DFT results

Nb1 O6 Ta2 (#136) was studied in r2SCAN shifted to the HSE06 gap, where its calculated onset above band gap equals 0.01 eV, its onset of direct absorption at 10 per μm equals 1.19 eV, its direct absorption at 589 nm equals 13 per μm and its efficiency of an ideal solar cell 0.5 μm thick by direct absorption equals 32.3 %.